tetragonal Ag₂S₄SiSr (I4̄2m, #121) by DD-RSH-CAM with spin-orbit coupling -> theoretical excess of the smallest direct bandgap over the fundamental bandgap at the DD-RSH-CAM level 0.60 eV
orthorhombic SiTaV (Pnma, #62) by DFT-r2SCAN -> shear modulus μ 130 GPa, elastic modulus 326 GPa
monoclinic NbO₅Ti₄ (C2/m, #12) by DFT-r2SCAN -> ρ 5.54 g/cm3, signed distance to the hull of all other phases (positive above) 62 meV atom⁻¹, cohesive energy Ec 6.58 eV/atom, density of states at the Fermi energy 0.41 per eV per atom
hexagonal Ir₂NiSn₃Y₃ (P6̄2m, #189), no spin by DFT-r2SCAN -> formation energy per atom -0.84 eV/atom
cubic Cs₂GeI₆ (Fm3̄m, #225) by r2SCAN+rVV10 -> formation energy per atom -0.93 eV/atom
trigonal CCaLa₃ (P3̄m1, #164) by r2SCAN+rVV10 -> cell volume per atom 31.8 A^3/atom
orthorhombic Ba₂BeO₃ (Cmcm, #63) by DFT-r2SCAN -> formation energy per atom -2.79 eV/atom
Sr6Lu17AgO32 (Pm) by DFT-HSE06 -> ρ 8.86 g/cm3, signed distance to the hull of all other phases (positive above) 36 meV atom⁻¹
monoclinic CoSeTe (P2₁/c, #14) by DFT-r2SCAN -> site magnetic moment (max.) 1.16 Bohr magnetons, μ_0M_s 0.20 T, absolute DOS spin polarization at EF 100 %, min(E_non-FM) − EFM 55 meV per magnetic atom
Ni2SiO4 (Pnma) by r2SCAN+U -> ρ 4.89 g/cm3, signed distance to the hull of all other phases (positive above) -7 meV atom⁻¹ [observed: density = 4.923 g/cm³ (olivine, 298 K, X-ray)]
tetragonal Bi₃Sr₂ (I4/mmm, #139) by DFT-r2SCAN -> total magnetic moment per atom 0.00 Bohr magnetons per atom
Li4TeO5 (I4/m) by r2SCANh -> total magnetic moment per atom 0.00 Bohr magnetons per atom
stannite-type copper cobalt germanium sulfide by DFT-r2SCAN -> formation energy per atom -0.46 eV/atom
orthorhombic ErISe (Pmmn, #59) by DFT-PBE (remark: 4f moments left out) -> total magnetic moment per atom 0.00 Bohr magnetons per atom
tetragonal Gd₂NbPt₅Se (P4/nmm, #129) by DFT-r2SCAN -> site magnetic moment (max.) 7.02 Bohr magnetons, μ_0M_s 0.00 T, absolute DOS spin polarization at EF 0.0 %, min(E_non-FM) − EFM -4 meV per magnetic atom
BaYMn2O6 (Pmma) by DFT-PBE -> formation energy per atom -2.40 eV/atom
orthorhombic BO₃Sb (Pna2₁, #33) by r2SCAN+D4 -> ρ 4.40 g/cm3, signed distance to the hull of all other phases (positive above) 53 meV atom⁻¹
triclinic Fe₇O₈ (P1̄, #2) by r2SCAN+U -> formation energy per atom -1.47 eV/atom
Rb2CdO2 (Pbcn) by DFT-HSE06 -> theoretical smallest direct gap 2.71 eV
orthorhombic GaGe₂La₂ (Amm2, #38) by DFT-r2SCAN -> cell volume per atom 24.9 A^3/atom
tetragonal MnPdTi (P4/nmm, #129) by DFT-r2SCAN -> ρ 7.56 g/cm3, signed distance to the hull of all other phases (positive above) 25 meV atom⁻¹, cohesive energy Ec 4.42 eV/atom, density of states at the Fermi energy 0.52 per eV per atom
orthorhombic Co₃Ge₅La₂ (Ibam, #72), no spin by DFT-PBE -> ρ 7.69 g/cm3, cohesive energy Ec 4.80 eV/atom, density of states at the Fermi energy 0.84 per eV per atom
rhombohedral lithium beryllium phosphate (R3, #146) by DFT-r2SCAN -> formation energy per atom -2.70 eV/atom
RbKNaSb (P63mc) by HSEsol -> formation energy per atom -0.49 eV/atom